crystal  space group  functional  result
BiGeTe₂  R3̄m, #166  SCAN  density of states within about 0.2 eV of the Fermi level 0.561 states/eV per atom; mean Fermi velocity 9.597 10⁵ m/s
CsKNa₂Te₂  P4mm, #99  DFT-PBEsol  formation energy -0.99 eV/atom